DFT results

| Crystal | Space group | Case | Method | Remark | Formation energy from the elements [eV atom⁻¹] | measured |
|---|---|---|---|---|---|---|
| TaSbNb₂C₂S₂ | Pmm2 | (1,1) superlattice | SevenNet-0 (machine-learned potential) | doubtful: it relaxed to a cell whose proportions differ from the given one's by over 8% | -0.31 | - |
| YTaSiGe | Pc | (2,2) superlattice | r²SCAN+rVV10 | doubtful: it includes the strain energy of another functional's geometry | -0.51 | - |
| HfTiGe2 | Amm2 | - | MS2 | doubtful: it includes the strain energy of another functional's geometry | -0.53 | - |
| FePdNiPt | P4/mmm | (1,1) superlattice | PBEsol | - | -0.09 | - |
| InBN2 | P3m1 | - | vdW-DF-cx | - | 0.02 | - |
| Mn₂Fe₂CoNi | P4mm | (1,1) superlattice | PBEsol | - | 0.12 | - |
| Al₃Ga₃P₂As₂Sb₂ | Pc | (2,2) superlattice | PET-OMAD-S (machine-learned potential) | - | -0.27 | - |
| TiCl4 | P2/c | - | PBE+D3(BJ) | - | -1.68 | - |
| MoWGe₂Si₂ | Cmmm | (1,1) superlattice | PBEsol | - | -0.27 | - |
| Y₆AlGaC₂ | R3̄m | (2,2) superlattice | SevenNet-l3i5 (machine-learned potential) | - | -0.49 | - |
| Bi₂ScFeO₆ | R3 | (1,1) superlattice | PBE | - | -1.75 | - |
| PdBr₂ | R3̄m | - | vdW-DF-cx | - | -0.48 | PdBr2 (P21/c): formation enthalpy = -104.2 kJ/mol (298 K) |